Calculated properties

We ran LC-ωPBE-D3(BJ)/SMD//B3LYP-D4 with no outer waters and a literature proton hydration energy on the aqueous protolytic equilibrium [Au(NO3)(H2O)3]²⁺ ⇄ [Au(NO3)(OH)(H2O)2]⁺ + H⁺ (ligand, in any protonation state: nitrate) (remark: the same calculation in ωB97M-V/SMD missed its lab check; the method's mean absolute error on like measurements is 4.1 log units) and found that its pKa (25 °C) is -13.6.
We ran PBE0-D3(BJ)/SMD//B3LYP-D4 with no outer waters and a literature proton hydration energy on the formation of [Cd(SO4)(OH)(H2O)3]⁻ from aqueous [Cd(SO4)(H2O)5] with release of H2O and H⁺ (ligand, in any protonation state: sulfate) (remark: the same calculation in ωB97M-V/SMD missed its lab check; the method's mean absolute error on like measurements is 4.1 log units) and found that its pKa (25 °C) is 12.4.
When the dissociation of aqueous [WO2(C2H4O2)2(OH)2] into H⁺ and [WO2(C2H3O2)2(OH)(H2O)]⁻ (ligand, in any protonation state: acetate) is calculated with r²SCAN-D4/SMD//B3LYP-D4 with 12 explicit outer waters (remark: the same calculation in ωB97M-V/SMD missed its lab check; the method's mean absolute error on like measurements is 2.6 log units), the pKa (25 °C) is -1.2.
When the acid dissociation equilibrium [Ce(C2H7O7P2)(H2O)7]³⁺ ⇌ [Ce(C2H6O7P2)(H2O)7]²⁺ + H⁺ in water (ligand, in any protonation state: 1-hydroxyethane-1,1-diphosphonate) is calculated with PBE0-D3(BJ)/SMD//B3LYP-D4 with no outer waters and a literature proton hydration energy (remark: the same calculation in ωB97M-V/SMD missed its lab check; the method's mean absolute error on like measurements is 4.1 log units), the pKa (25 °C) is -6.4.
We ran ωB97M-V/SMD//B3LYP-D4 with no outer waters and a literature proton hydration energy on the dissociation of [Ba(H3SiO4)(H2O)8]⁺ into [Ba(H2SiO4)(H2O)8] and H⁺ in aqueous solution (ligand, in any protonation state: silicate) (remark: this method missed its lab check; the method's mean absolute error on like measurements is 4.1 log units) and found that its pKa (25 °C) is 15.0 and its ΔrG° at 25 °C is 85.4 kJ/mol.
When the conversion of aqueous [Co(C3H3O4)(H2O)5]²⁺ to [Co(C3H2O4)(H2O)4]⁺ and H⁺ accompanied by loss of one H2O (ligand, in any protonation state: malonate) is calculated with ωB97M-V/C-PCM//B3LYP-D4 with no outer waters and a literature proton hydration energy (remark: the same calculation in ωB97M-V/SMD missed its lab check), the pKa (25 °C) is -9.6.
When the aqueous equilibrium [Ce(C2H4NO2)2(H2O)5]⁺ ⇌ [Ce(C2H4NO2)2(OH)(H2O)3] + H2O + H⁺ (ligand, in any protonation state: glycinate) is calculated with ωB97M-V/C-PCM//B3LYP-D4 with no outer waters and a literature proton hydration energy (remark: the same calculation in ωB97M-V/SMD missed its lab check), the pKa (25 °C) is 9.0.
When the aqueous protolytic equilibrium [La(NO3)(H2O)7]²⁺ ⇄ [La(NO3)(OH)(H2O)6]⁺ + H⁺ (ligand, in any protonation state: nitrate) is calculated with ωB97M-V/C-PCM//B3LYP-D4 with no outer waters and a literature proton hydration energy (remark: the same calculation in ωB97M-V/SMD missed its lab check), the pKa (25 °C) is 4.9.
We ran LC-ωPBE-D3(BJ)/SMD//B3LYP-D4 with no outer waters and a literature proton hydration energy on the aqueous protolytic equilibrium [La(C2HO4)(H2O)7]²⁺ ⇄ [La(C2O4)(H2O)7]⁺ + H⁺ (ligand, in any protonation state: oxalate) (remark: the same calculation in ωB97M-V/SMD missed its lab check; the method's mean absolute error on like measurements is 4.1 log units) and found that its pKa (25 °C) is 1.3.
When the aqueous deprotonation step [Te(C3H2O4)(OH)5]⁻ → [TeO(C3H2O4)(OH)4]²⁻ + H⁺ (ligand, in any protonation state: malonate) is calculated with ωB97M-V/C-PCM//B3LYP-D4 with no outer waters and a literature proton hydration energy (remark: the same calculation in ωB97M-V/SMD missed its lab check), the pKa (25 °C) is 8.8.
We ran ωB97M-V/SMD//B3LYP-D4 with 12 explicit outer waters on the conversion of aqueous [Cu(C3H4N2)2(H2O)4]²⁺ to [Cu(C3H4N2)2(OH)(H2O)2]⁺ and H⁺ accompanied by loss of one H2O (ligand, in any protonation state: pyrazole) (remark: this method missed its lab check; the method's mean absolute error on like measurements is 1.6 log units) and found that its pKa (25 °C) is 7.4 and its ΔrG° at 25 °C is 42.4 kJ/mol.
When the aqueous equilibrium [Ru(C3H4N2)2(H2O)4]³⁺ ⇌ [Ru(C3H4N2)2(OH)(H2O)3]²⁺ + H⁺ (ligand, in any protonation state: pyrazole) is calculated with PBE0-D3(BJ)/SMD//B3LYP-D4 with no outer waters and a literature proton hydration energy (remark: the same calculation in ωB97M-V/SMD missed its lab check; the method's mean absolute error on like measurements is 4.1 log units), the pKa (25 °C) is -4.4.
When the dissociation of [Ru(NO3)2(H2O)4]⁺ into [Ru(NO3)2(OH)(H2O)3] and H⁺ in aqueous solution (ligand, in any protonation state: nitrate) is calculated with PBE0-D3(BJ)/SMD//B3LYP-D4 with 12 explicit outer waters (remark: the same calculation in ωB97M-V/SMD missed its lab check; the method's mean absolute error on like measurements is 2.2 log units), the pKa (25 °C) is 1.1.
We ran ωB97M-V/C-PCM//B3LYP-D4 with no outer waters and a literature proton hydration energy on the conversion of aqueous [Bi(C2H7O7P2)(H2O)7]²⁺ to [Bi(C2H6O7P2)(H2O)6]⁺ and H⁺ accompanied by loss of one H2O (ligand, in any protonation state: 1-hydroxyethane-1,1-diphosphonate) (remark: the same calculation in ωB97M-V/SMD missed its lab check) and found that its pKa (25 °C) is -8.5.
We ran r²SCAN-D4/SMD//B3LYP-D4 with no outer waters and a literature proton hydration energy on the dissociation of [Sc(C6H4O2)(H2O)4]⁺ into [Sc(C6H4O2)(OH)(H2O)3] and H⁺ in aqueous solution (ligand, in any protonation state: catecholate) (remark: the same calculation in ωB97M-V/SMD missed its lab check; the method's mean absolute error on like measurements is 4.0 log units) and found that its pKa (25 °C) is 5.4.
We ran ωB97M-V/C-PCM//B3LYP-D4 with no outer waters and a literature proton hydration energy on the aqueous equilibrium [Y(C2HO4)(H2O)6]²⁺ + H2O ⇌ [Y(C2O4)(H2O)7]⁺ + H⁺ (ligand, in any protonation state: oxalate) (remark: the same calculation in ωB97M-V/SMD missed its lab check) and found that its pKa (25 °C) is -2.7.
When the aqueous equilibrium [NbO(C2H3O2)(OH)2(H2O)2] ⇌ [NbO(C2H3O2)(OH)3(H2O)]⁻ + H⁺ (ligand, in any protonation state: acetate) is calculated with ωB97M-V/SMD//B3LYP-D4 with no outer waters and a literature proton hydration energy (remark: this method missed its lab check; the method's mean absolute error on like measurements is 4.1 log units), the pKa (25 °C) is 3.1 and the ΔrG° at 25 °C is 17.5 kJ/mol.
When the dissociation of aqueous [Ta(H3SiO4)2(OH)3(H2O)] into H⁺ and [Ta(H3SiO4)2(OH)4]⁻ (ligand, in any protonation state: silicate) is calculated with PBE0-D3(BJ)/SMD//B3LYP-D4 with 12 explicit outer waters (remark: the same calculation in ωB97M-V/SMD missed its lab check; the method's mean absolute error on like measurements is 2.2 log units), the pKa (25 °C) is 0.5.
We ran PBE0-D3(BJ)/SMD//B3LYP-D4 with no outer waters and a literature proton hydration energy on the aqueous equilibrium [Cd(C2H3O2)(H2O)6]⁺ ⇌ [Cd(C2H3O2)(OH)(H2O)3] + 2 H2O + H⁺ (ligand, in any protonation state: acetate) (remark: the same calculation in ωB97M-V/SMD missed its lab check; the method's mean absolute error on like measurements is 4.1 log units) and found that its pKa (25 °C) is 8.0.
When the formation of [Ta(HPO4)(H2PO4)(OH)3]⁻ from aqueous [Ta(H2PO4)2(OH)3(H2O)] with release of H2O and H⁺ (ligand, in any protonation state: phosphate) is calculated with ωB97M-V/SMD//B3LYP-D4 with no outer waters and a literature proton hydration energy (remark: this method missed its lab check; the method's mean absolute error on like measurements is 4.1 log units), the pKa (25 °C) is -0.4 and the ΔrG° at 25 °C is -2.1 kJ/mol.
When the aqueous equilibrium [Ti(C6H5O2)(OH)(H2O)4]²⁺ ⇌ [Ti(C6H4O2)(OH)(H2O)4]⁺ + H⁺ (ligand, in any protonation state: catecholate) is calculated with r²SCAN-D4/SMD//B3LYP-D4 with 12 explicit outer waters (remark: the same calculation in ωB97M-V/SMD missed its lab check; the method's mean absolute error on like measurements is 2.6 log units), the pKa (25 °C) is -1.2.
When the formation of [Ba(C2H5O7P2)(H2O)6]⁻ from aqueous [Ba(C2H6O7P2)(H2O)7] with release of H2O and H⁺ (ligand, in any protonation state: 1-hydroxyethane-1,1-diphosphonate) is calculated with ωB97M-V/SMD//B3LYP-D4 with 12 explicit outer waters (remark: this method missed its lab check; the method's mean absolute error on like measurements is 1.6 log units), the pKa (25 °C) is 10.7 and the ΔrG° at 25 °C is 61.2 kJ/mol.
When the acid dissociation equilibrium [Co(C3H4N2)(H2O)5]³⁺ ⇌ [Co(C3H4N2)(OH)(H2O)4]²⁺ + H⁺ in water (ligand, in any protonation state: imidazole) is calculated with PBE0-D3(BJ)/SMD//B3LYP-D4 with 12 explicit outer waters (remark: the same calculation in ωB97M-V/SMD missed its lab check; the method's mean absolute error on like measurements is 2.2 log units; a species may have a lower form), the pKa (25 °C) is 2.2.
We ran PBE0-D3(BJ)/SMD//B3LYP-D4 with no outer waters and a literature proton hydration energy on the aqueous equilibrium [Mn(C4H4O6)(H2O)3] ⇌ [Mn(C4H3O6)(H2O)3]⁻ + H⁺ (ligand, in any protonation state: L-tartrate) (remark: the same calculation in ωB97M-V/SMD missed its lab check; the method's mean absolute error on like measurements is 4.1 log units) and found that its pKa (25 °C) is 13.8.
We ran ωB97M-V/SMD//B3LYP-D4 with 12 explicit outer waters on H⁺ release on reaction of aqueous [Ce(C2O4)2(H2O)4]⁻ with H2O to form [Ce(C2O4)2(OH)(H2O)4]²⁻ (ligand, in any protonation state: oxalate) (remark: this method missed its lab check; the method's mean absolute error on like measurements is 1.6 log units) and found that its pKa (25 °C) is 12.1 and its ΔrG° at 25 °C is 68.9 kJ/mol.
When the dissociation of [Cr(C3H2O4)(H2O)4]⁺ into [Cr(C3H2O4)(OH)(H2O)3] and H⁺ in aqueous solution (ligand, in any protonation state: malonate) is calculated with ωB97M-V/SMD//B3LYP-D4 with no outer waters and a literature proton hydration energy (remark: this method missed its lab check; the method's mean absolute error on like measurements is 4.1 log units), the pKa (25 °C) is 0.5 and the ΔrG° at 25 °C is 2.8 kJ/mol.
When the aqueous equilibrium [Au(C2H7NO)(H2O)]⁺ ⇌ [Au(C2H7NO)(OH)] + H⁺ (ligand, in any protonation state: ethanolamine) is calculated with ωB97M-V/SMD//B3LYP-D4 with no outer waters and a literature proton hydration energy (remark: this method missed its lab check; the method's mean absolute error on like measurements is 4.1 log units), the pKa (25 °C) is 3.7 and the ΔrG° at 25 °C is 20.9 kJ/mol.
When the aqueous deprotonation step [Ta(C2O4)(OH)4]⁻ → [TaO(C2O4)(OH)3]²⁻ + H⁺ (ligand, in any protonation state: oxalate) is calculated with DLPNO-CCSD(T)/CBS//B3LYP-D4 plus ωB97M-V/SMD solvation with no outer waters and a literature proton hydration energy (remark: the same calculation in ωB97M-V/SMD missed its lab check; the method's mean absolute error on like measurements is 4.4 log units), the pKa (25 °C) is 5.2.
We ran LC-ωPBE-D3(BJ)/SMD//B3LYP-D4 with no outer waters and a literature proton hydration energy on the acid dissociation [Ga(CH3N5)2(OH)2(H2O)2]⁺(aq) ⇌ [Ga(CH2N5)(CH3N5)(OH)2(H2O)](aq) + H2O + H⁺(aq) (ligand, in any protonation state: 5-aminotetrazolate) (remark: the same calculation in ωB97M-V/SMD missed its lab check; the method's mean absolute error on like measurements is 4.1 log units) and found that its pKa (25 °C) is 3.2.
We ran ωB97M-V/SMD//B3LYP-D4 with no outer waters and a literature proton hydration energy on the formation of [Pb(SO4)(OH)(H2O)]⁻ from aqueous [Pb(SO4)(H2O)3] with release of H2O and H⁺ (ligand, in any protonation state: sulfate) (remark: this method missed its lab check; the method's mean absolute error on like measurements is 4.1 log units) and found that its pKa (25 °C) is 7.4 and its ΔrG° at 25 °C is 42.0 kJ/mol.
We ran PBE0-D3(BJ)/SMD//B3LYP-D4 with no outer waters and a literature proton hydration energy on the reaction of [Ca(C2H4NO2)(H2O)5]⁺ with H2O in water to give [Ca(C2H4NO2)(OH)(H2O)5] and H⁺ (ligand, in any protonation state: glycinate) (remark: the same calculation in ωB97M-V/SMD missed its lab check; the method's mean absolute error on like measurements is 4.1 log units) and found that its pKa (25 °C) is 17.4.
When the aqueous equilibrium [Mn(C2H8N2)(H2O)4]²⁺ ⇌ [Mn(C2H8N2)(OH)(H2O)2]⁺ + H2O + H⁺ (ligand, in any protonation state: ethylenediamine) is calculated with LC-ωPBE-D3(BJ)/SMD//B3LYP-D4 with no outer waters and a literature proton hydration energy (remark: the same calculation in ωB97M-V/SMD missed its lab check; the method's mean absolute error on like measurements is 4.1 log units), the pKa (25 °C) is 12.1.